With r²SCAN, we obtain for Be2 Ru1 [P-62m, No. 189] an E_form of 0.02 eV atom⁻¹. With r2SCAN+rVV10, we obtain for Br2 Cl1 La1 [P2_1/m, No. 11] an E_form of -2.49 eV atom⁻¹. Calculations on Ca1 Hf2 N2 [R-3m, No. 166] with r²SCAN yield an E_form of -1.41 eV atom⁻¹. With r²SCAN, we obtain for Hf1 Pd1 S2 [P3m1, No. 156] an E_form of -1.21 eV atom⁻¹. Calculations on Cu1 Mo2 O8 Rb1 [P-3, No. 147] with r²SCAN yield an E_form of -1.81 eV atom⁻¹. With PBEsol, we obtain for Ga2 Si1 Ta1 [Cmmm, No. 65] an E_form of -0.03 eV atom⁻¹. Calculations on ordered OsSe0.25S1.75 [R3, No. 146] with r²SCAN yield an E_form of -0.46 eV atom⁻¹. With r²SCAN, we obtain for Hf2Zr5B4N4 [R-3m] an E_form of -1.43 eV atom⁻¹. Calculations on Bi1 Hf2 Rb1 Ta5 [P4/nmm, No. 129] (non-spin-polarized) with r2SCAN+rVV10 yield an E_form of -0.09 eV atom⁻¹. With r2SCAN+rVV10, we obtain for BaSe3S4 [P3] an E_form of -0.58 eV atom⁻¹. Calculations on Nb2 S11 Tl4 [C2, No. 5] with r²SCAN yield an E_form of -0.64 eV atom⁻¹. Calculations on alluaudite-like Na3In2(PO4)3 with r²SCAN yield an E_form of -2.36 eV atom⁻¹.